In experiments on the (310) surface of W (Im-3m), the work function is 4.5 eV ((310) face, cold field emitter).
Task: estimate the PBEsol result for a (310)-oriented cubic W surface (#229) (unreconstructed, vicinal to (110)) (remark: not checked against measurements).
Answer: work function Φ 4.2 eV

Q: What does r²SCAN-D4/SMD//B3LYP-D4 give for the aqueous cleavage of the Si-C bond of SiF3-CH3 (a cluster model of a low-k organosilicate) by F⁻ (1 further explicit water, etchant at 1 mol/L, associative path) (remark: this method missed its lab check; with so few waters the separated reactants lie too high, so the etchant seems too reactive)?
A: The Gibbs energy change ΔG for forming the prereaction complex from the separated reactants at 25 °C is 28.2 kJ/mol, the free-energy difference at 25 °C (first intermediate, an adduct, minus separated reactants) is -46.5 kJ/mol, the relative Gibbs energy of the adduct INT2 (25 °C, separated reactants as zero) is -10.6 kJ/mol, the Gibbs energy of the third transition state relative to the separated reactants (Si-C breaks and H transfer, 25 °C) is 68.8 kJ/mol and the Gibbs free energy change from the separated reactants to the product complex at 25 °C is -147.9 kJ/mol.

Q: What does r²SCAN with semicore states give for a Ga atom (bonded to 5 O at 1.81 to 2.14 Å) in amorphous InGaZnO₄ generated with a cooling rate of 270 K/ps (defect-free, quenched sample 5) (remark: such values missed their lab check; a learned potential made the glass)?
A: The C_Q(⁷¹Ga) is -26.6 MHz.

Task: estimate the scalar-relativistic r²SCAN result for the Ga–Kr pair (neutral atoms, isolated) (lowest electronic state found).
Answer: HOMO energy at 0.25 Å -3.21 eV, HOMO energy at 0.3 Å -2.35 eV, HOMO energy at 0.35 Å -3.11 eV, HOMO energy at 0.4 Å -5.42 eV, HOMO energy at 0.45 Å -4.05 eV and HOMO energy at 0.5 Å -2.81 eV

Q: What does HSE06 give for an arsenic substitutional on hafnium in monoclinic HfO₂ (#14) (net spin 0 μB at charge -3 and 1 μB at charge -4) (remark: one charge is never the lowest (negative U); the same atoms are lower as another defect; a lower electronic state was found; it has rearranged away from the named sites; other motions may carry the capture; one vibration describes it poorly; the host also self-traps holes; from an extrapolated curve; such barriers missed their lab check, and real ones can be far lower)?
A: The activation barrier for capture of a hole at charge -4, Marcus model is 0.49 eV.

Q: What does ωB97M-V//ωB97X-D3(BJ) give for the gas-phase dissociation GaMe(OSiH3)⁺ → GaMe⁺ + SiH3O (remark: not checked against measurements)?
A: The dissociation energy at 0 K is 4.25 eV.

Task: estimate the r²SCAN ΔSCF on r²SCAN+rVV10 geometries result for a surface Ni atom (bonded to 4 Si, and to F of the adsorbate; 0.1 Å above the adsorbate-free surface's top heavy atom) beside intact adsorbed MoF6 on clean NiSi(010) surface (indexed in Pnma with b as the shortest axis) (coverage 0.89 per nm²) (remark: its lab check passed, but had no case like this; the thin slab distorts; the surface is metastable, as it has a lower form; partly dissociated, with a bond stretched by over 18%; at best metastable, as a reacted form is lower).
Answer: ΔEB(Ni 2p3/2) relative to the substrate line -0.98 eV, Ni 2p3/2 initial-state shift vs. the substrate line -0.92 eV and final-state component of the Ni 2p3/2 CLS (referenced to the substrate line) -0.06 eV

Task: estimate the harmonic transition-state theory on RPBE//rev-vdW-DF2 result for Mo(PF₃)₆* → Mo(PF₃)₅* + PF₃* on Si-terminated Mo₃Si(110) (remark: a ligand is bound by another atom than usual).
Answer: base-10 logarithm of the per-site reverse rate constant in s⁻¹ at 300 °C and unit coverages 5.1

Task: estimate the HSE06 result for wurtzite GaN with Nd on 8.33% of the cation sites (stress-free, one quasi-random Ga44Nd4N48 cell) (remark: not checked against measurements).
Answer: kt2 (electromechanical coupling) 2.6 %

Task: estimate the transition-state theory on ωB97M(2)//PBE0-D3(BJ) result for the gas-phase reaction ZrCp(OiPr)3 → ZrCpH(OiPr)2 + Me2CO (remark: not checked against measurements; the saddle lies below the separated products).
Answer: log10 of the high-pressure-limit rate constant in s⁻¹ at 200 °C -9.1, log10 of the high-pressure-limit rate constant in s⁻¹ at 300 °C -5.3 and log10 of the high-pressure-limit rate constant in s⁻¹ at 400 °C -2.6

Q: What does r²SCAN+rVV10 give for Pb on B's site in free-standing monolayer h-BN (remark: such values missed their lab check)?
A: The trap level Et − Ev (0/+) is -0.32 eV, the (+1/0) charge transition level relative to the vacuum level is -6.36 eV, the trap level Et − Ev (-/0) is 1.69 eV and the (0/-1) charge transition level relative to the vacuum level is -4.35 eV.

Task: estimate the r²SCAN result for an O atom (bonded to 2 In, 1 Ga and 1 Zn; 3.83 Å from the defect) at interstitial H (charge -1; as a hydroxyl; nearest metals In at 2.6 Å, In at 2.6 Å, Ga at 2.6 Å, In at 3.0 Å and In at 3.1 Å) in amorphous InGaZnO_x (In/Ga/Zn molar ratio 2/1/1) (remark: such values missed their lab check; a learned potential made the glass; it may ionize in a larger cell; metals trap two of the electrons, and in HSE06 such forms are almost never as stable as charge +1; includes a lasting rearrangement of the glass; the sign means little, as η is near 1).
Answer: ¹⁷O NMR quadrupolar coupling parameter C_Q 4.33 MHz and quadrupole asymmetry parameter η 0.95

Q: What does HSE06 on r²SCAN+rVV10 geometries give for substitutional yttrium at the Hf site in the 180° polarization domain wall lying on (100) in Pca2_1 HfO₂ (with the tetragonal pattern kept and the polar layers in register, charge -1, defect at (0.5, 0, 0.5) of the non-polar parent's cell, one defect per 51 Å² of wall, wall moving with oxygen staying in its cation tetrahedron) (remark: not checked against measurements; the fixed cell favours places midway through a step; depends on the cell's width; uncorrected for its images' field, which can attract the wall)?
A: The barrier to the wall stepping through the defect in the more favourable direction is 0.222 eV, the energy barrier for the domain wall to step through the defect in the harder direction is 0.225 eV, the maximum cumulative energy rise as the domain wall passes the defect, easier direction is 0.376 eV and the overall migration barrier of the domain wall past the defect in the harder direction is 0.380 eV.

Task: estimate the HSE06 result for an interstitial iron atom in zinc-blende BAs (neutral, 2 unpaired electrons) (remark: from a small supercell, whose images affect the defect strongly).
Answer: isotropic on-site force constant of Fe 11.0 eV/Å²

Task: estimate the r²SCAN result for a scandium substitutional on carbon in beta-SiC.
Answer: Bader charge of the Sc atom in charge state +4 1.54 e, Bader charge of the Sc atom in charge state +3 1.45 e, Bader charge of the Sc atom in charge state +2 1.35 e and Bader charge of the Sc atom in charge state +1 1.27 e

Task: estimate the rev-vdW-DF2 result for adsorbed layer of C atoms on Ni(111) (0.85 nm² cell) (remark: the surface itself rearranges; at best metastable in rev-vdW-DF2; may be far too high, as forms that rebuild the surface were set aside).
Answer: work function at a coverage of 11.8 per nm² 5.29 eV and mean atoms-in-molecules (Bader) net charge per adsorbate at 11.8 per square nanometre -0.72 e